DFT results

At the DFT (r2SCAN) level, a neutral V-on-Ta antisite in TaVRh6 (P4/mmm) (32-atom cell, from the pure elements) shows a formation energy of 0.92 eV.
According to hybrid DFT (HSE06), neutral V_Y (site 1 of 2) in monoclinic GaY6Te5 (C2/m, No. 12) (vs. pure elements, 36 atoms/cell) (remark: doubtful: it includes the strain energy of another functional's geometry) has a formation energy of 1.54 eV.
According to DFT (LDA), neutral O_i in monoclinic Al4Sc3YN8 (Cm, No. 8) (vs. pure elements, 48 atoms/cell) (remark: doubtful: it includes the strain energy of another functional's geometry) has a formation energy of -1.52 eV.
At the r2SCAN+D3(BJ)-ATM+SOC level, a neutral Sb-on-Bi antisite in Na2BiSbTe4 (P2/m) (32-atom cell, from the pure elements) (remark: doubtful: it includes the strain energy of another functional's geometry) shows a formation energy of 0.24 eV.
At the hybrid DFT (HSE06) level, neutral Se_i in monoclinic Hg5CdSe2Te4 (Cm, No. 8) (vs. pure elements, 36 atoms/cell) (remark: doubtful: it includes the strain energy of another functional's geometry) shows a formation energy of 1.43 eV.
At the r2SCAN+D3(BJ)-ATM level, neutral V_Ti (next to 5 Al, 7 Cu and 4 Ti) in orthorhombic AlCuTi (Amm2, No. 38) (vs. pure elements, 36 atoms/cell) shows a formation energy of 2.98 eV.
According to DFT (LDA), a neutral S vacancy in a sheet of Ni2SeS3 (36-atom cell, from the pure elements) (remark: doubtful: it includes the strain energy of another functional's geometry) has a formation energy of 1.28 eV.
According to DFT (r2SCAN), neutral V_Ag (site 5 of 6) in tetragonal In4Ag15Au (P4/mmm, No. 123) (vs. pure elements, 40 atoms/cell) has a formation energy of 0.67 eV.
According to r2SCAN+SOC, a neutral Pd interstitial in PdSbF6 (Fm-3m) (32-atom cell, from the pure elements) has a formation energy of 2.82 eV.
According to PET-OMAD-S (machine-learned potential), a neutral Si vacancy in Ti2VSi2Ge (Cmmm) (36-atom cell, from the pure elements) has a formation energy of 2.07 eV.
According to hybrid DFT (HSE06), neutral V_Ir in monoclinic InIrO4 (P2/c, No. 13) (vs. pure elements, 24 atoms/cell) (remark: doubtful: it includes the strain energy of another functional's geometry) has a formation energy of 8.42 eV.
According to DFT-PBEsol, neutral V_Ba in trigonal RhBa2 (P-3m1, No. 164) (in the barium-rich limit, using a cell of 27 atoms) (remark: doubtful: two programs disagree under PBEsol) has a formation energy of 2.09 eV.
At the DFT (LDA) level, neutral Sb_Ge in tetragonal Ti5Ge2Sb (I4/mcm, No. 140) (vs. pure elements, 32 atoms/cell) (remark: doubtful: it includes the strain energy of another functional's geometry) shows a formation energy of 0.42 eV.
At the hybrid DFT (HSE06) level, a neutral Sn-on-Ga antisite (site 1 of 2) in ZnGa2SnN4 (I-4) (40-atom cell, from the pure elements) (remark: doubtful: it includes the strain energy of another functional's geometry) shows a formation energy of 2.83 eV.
At the rVV10 level, a neutral Zr vacancy (site 4 of 4) in HfZr4Se7Te3 (P3m1) (45-atom cell, from the pure elements) shows a formation energy of 6.72 eV.
According to DFT (r2SCAN), a neutral O vacancy in Ba6Bi3O2 (I4/mmm) (33-atom cell, from the pure elements) has a formation energy of 3.90 eV.
According to DFT (LDA), neutral V_O (site 6 of 6) in monoclinic Zn4CdMgO6 (Pm, No. 6) (vs. pure elements, 24 atoms/cell) (remark: doubtful: it includes the strain energy of another functional's geometry) has a formation energy of 3.63 eV.
At the DFT (LDA) level, a neutral Nb interstitial in YNb2Ru3 (P4/mmm) (24-atom cell, from the pure elements) (remark: doubtful: it includes the strain energy of another functional's geometry) shows a formation energy of 4.38 eV.
According to hybrid DFT (HSE06), a neutral O interstitial in Mg3ZnGa4 (P-1) (32-atom cell, from the pure elements) (remark: doubtful: it includes the strain energy of another functional's geometry) has a formation energy of -3.73 eV.
At the MACE-MPA-0 (machine-learned potential) level, neutral Zn_Pd in tetragonal Ga2ZnPdSr (I-4m2, No. 119) (vs. pure elements, 25 atoms/cell) shows a formation energy of 0.81 eV.
At the BEEF-vdW level, neutral V_Sc in hexagonal Ni2ScSi (P63/mmc, No. 194) (vs. pure elements, 32 atoms/cell) (remark: doubtful: it includes the strain energy of another functional's geometry) shows a formation energy of 3.87 eV.
According to PET-OMAD-S (machine-learned potential), neutral V_Cu (site 2 of 2) in tetragonal Cu3SiTe4 (I-42m, No. 121) (vs. pure elements, 32 atoms/cell) has a formation energy of 0.41 eV.
According to MS-B86bl, neutral V_S (next to 1 Fe and 3 Ni) in tetragonal Ni4CoFeS8 (I-4m2, No. 119) (vs. pure elements, 28 atoms/cell) (remark: doubtful: it includes the strain energy of another functional's geometry) has a formation energy of 1.06 eV.
At the TM level, a neutral Y-on-Ru antisite in YRuPdSi2 (I-4m2) (25-atom cell, from the pure elements) (remark: doubtful: it includes the strain energy of another functional's geometry) shows a formation energy of 1.58 eV.
According to DFT-PBEsol, neutral V_Sr in rhombohedral SrGe2 (R-3m, No. 166) (in the germanium-rich limit, using a cell of 24 atoms) (remark: doubtful) has a formation energy of 1.32 eV.
According to hybrid DFT (HSE06), neutral Ga_i in trigonal GaBPSb (P3m1, No. 156) (vs. pure elements, 36 atoms/cell) (remark: doubtful: it includes the strain energy of another functional's geometry) has a formation energy of 4.20 eV.
According to PET-MAD-S 1.6 (machine-learned potential), neutral V_Pt (site 3 of 3) in orthorhombic Zn6AgPt5 (Cmmm, No. 65) (vs. pure elements, 36 atoms/cell) has a formation energy of 1.42 eV.
At the MS-B86bl level, a neutral Ru-on-Pt antisite in Sc3RuPt2 (P4/mmm) (24-atom cell, from the pure elements) (remark: doubtful: it includes the strain energy of another functional's geometry) shows a formation energy of 1.24 eV.
According to DFT (r2SCAN), neutral C_i in tetragonal Pt9VSc2 (P4/mmm, No. 123) (vs. pure elements, 24 atoms/cell) (remark: doubtful: it includes the strain energy of another functional's geometry) has a formation energy of 2.49 eV.
At the MACE-MPA-0 (machine-learned potential) level, neutral V_Sr in hexagonal IrSr3N3 (P63/m, No. 176) (vs. pure elements, 28 atoms/cell) shows a formation energy of 1.93 eV.
According to PET-OMat-S (machine-learned potential), a neutral W-on-Ti antisite in Ti2WAl (P4/mmm) (32-atom cell, from the pure elements) has a formation energy of 0.44 eV.
According to PET-OMAD-S (machine-learned potential), neutral V_Pd (site 3 of 4) in monoclinic Pd8YSr3 (Cm, No. 8) (vs. pure elements, 36 atoms/cell) has a formation energy of 1.90 eV.